Computed values

Within optB88-vdW//rev-vdW-DF2, the reaction CH2CN* → CHCN* + H* on Cu(111) (remark: not checked against measurements) is found to have a reaction energy (each species adsorbed separately) of 0.70 eV. The reaction Si-O + HF → Si-F + H-O of one molecule with one Si-O bond in a-SiOₓ (x = 1.5, Si$_{44}$O$_{66}$ model) (for one 1.65 Å bond between the attacked Si (bound to 3 O, 1 Si) and the leaving O (bound to 2 Si, bond angle 136°), selected for a low-energy transition state) was studied in r2SCAN+rVV10 (remark: this method missed its lab check on reaction energies; the glass is a bond-switching model), where its reaction energy (from the free gas and the empty glass, negative if favourable) equals -0.32 eV. Within optB88-vdW//rev-vdW-DF2, the elementary step HCOOH* + O* → HCOO* + OH* on Mo(110) (remark: not checked against measurements) is found to have a reaction energy (each species adsorbed separately) of 0.00 eV. conversion of surface-bound cyclo[C(CHCH)CHCHCHCH] to cyclo[C(CHC)CHCHCHCH] by O adatoms, with OH* as co-product, on Ir(111) was studied in RPBE//rev-vdW-DF2 (remark: not checked against measurements), where its reaction energy (each species adsorbed separately) equals 0.29 eV. The reaction HfCl4 → HfCl3* + Cl* at a full inhibitor layer of 1,2,4-triazole (bound by triazole → C2H3N3*; 3.8 per nm²) on Ru(0001) (clean surface) (slab cell with a surface area of 1.57 nm²) was studied in optB88-vdW//r2SCAN+rVV10 (remark: not checked against measurements; the inhibitors move aside, over an unknown barrier), where its reaction energy (from the separated reactants to the adsorbed products) equals -2.05 eV. Within HSE06-D3(BJ)//r2SCAN+rVV10, the reaction ethanedithiol → C2H5S2* + H* (by S-H scission; ethanedithiol = 1,2-ethanedithiol) on amorphous HfO$_{2}$ with 6.7×10¹⁴ OH/cm² (slab cell with a surface area of 1.19 nm²) (remark: not checked against measurements; one patch of a glass that a learned potential made) is found to have a reaction energy (from the separated reactants to the adsorbed products) of -1.09 eV. Within r2SCAN+rVV10, the reaction P (adatom) + As (top layer) → P (top layer) + As (adatom) (an adatom's exchange into the top layer) on clean As-terminated Si(001)-(2×1) (lateral cell area of 2.36 nm²) (remark: not checked against measurements) is found to have a reaction energy of 0.76 eV and a reaction energy (to the product, at the best site found) of -0.25 eV. Within rev-vdW-DF2//r2SCAN+rVV10, the reaction 2 As (top layer) → As2(g) + a dimer vacancy (desorption of a group V dimer) at the two atoms of one dimer (bare As and bare As) on clean As-terminated Si(001)-(2×1) (lateral cell area of 2.36 nm²) (remark: not checked against measurements; for the first to leave a perfect terrace; its electronic state is in doubt) is found to have a reaction energy (to the separated products) of 6.16 eV. the reaction Ti(NH)I3* → Ti(HI)NI2* on N/Ti-terminated TiN(100) was studied in rev-vdW-DF2 (remark: this method puts whole depositions too far uphill; a bond is so stretched that an adsorbate may be little more than its pieces), where its reaction energy (each species adsorbed separately) equals 2.25 eV. the elementary step CH$_{2}$NCH* → CH$_{2}$N* + CH* on θ-CuAl$_{2}$(001) with Al termination was studied in optB88-vdW//rev-vdW-DF2 (remark: not checked against measurements), where its reaction energy (each species adsorbed separately) equals -0.93 eV. the reaction Ni(CH3N(CH2)CH2CH(CH3)O)(dmap)* → Ni(dmap)* + CH3N(CH2)CH2CH(CH3)O* on Ni-terminated δ-Ni2Si(100) (axes b < a < c) (dmap: 1-dimethylamino-2-propoxide) was studied in optB88-vdW//rev-vdW-DF2 (remark: this method puts whole depositions too far uphill), where its reaction energy (each species adsorbed separately) equals -0.97 eV. The reaction Ge-S + H2O → Ge-OH + H-S of one molecule with one Ge-S bond in vitreous GeS$_{2}$ (a single typical 2.26 Å bond between the attacked Ge (bound to 4 S) and the leaving S (bound to 2 Ge, bond angle 82°)) was studied in PBE0-D3(BJ) on r2SCAN+rVV10 geometries (remark: the same calculation in r2SCAN+rVV10 missed its lab check on reaction energies; a learned potential made the glass), where its reaction energy (from the free gas and the empty glass, negative if favourable) equals 0.17 eV. the surface reaction CH$_{3}$CH(ads) → CH$_{3}$C(ads) + H(ads) on C49-TiSi$_{2}$(021) with Si termination (lattice parameters a < c < b) was studied in RPBE//rev-vdW-DF2 (remark: not checked against measurements), where its reaction energy (each species adsorbed separately) equals -0.19 eV. the elementary step CH$_{2}$CHCH* + O* → CHCHCH* + OH* on Co(0001) was studied in rev-vdW-DF2 (remark: not checked against measurements), where its reaction energy (each species adsorbed separately) equals 0.21 eV. The reaction Ge-H* + GeCl4 → Ge-GeCl3* + HCl on Ge(100) (2×1) reconstructed surface with every dimer atom capped by one H (slab cell with a surface area of 1.28 nm²) was studied in optB88-vdW//r2SCAN+rVV10 (remark: not checked against measurements), where its reaction energy (from the separated reactants to the separated products) equals -0.66 eV. Within rev-vdW-DF2//r2SCAN+rVV10, the reaction [C8H10O2Si]H* + RuO4 → [C8H10O2Si]ORuO2(OH)* at a full inhibitor layer of trimethoxy(phenyl)silane (bound by SiPh(OMe)3 + H* → SiC8H11O2* + CH4O; 2.1 per nm²), less one molecule per cell, on amorphous SiO$_{2}$ with 4.1×10¹⁴ OH/cm² (slab cell with a surface area of 1.45 nm²) (remark: not checked against measurements; one patch of a glass that a learned potential made; the reference layer relaxed to a lower form; the slab has a lower form) is found to have a reaction energy (from the separated reactants to the adsorbed products) of -1.29 eV.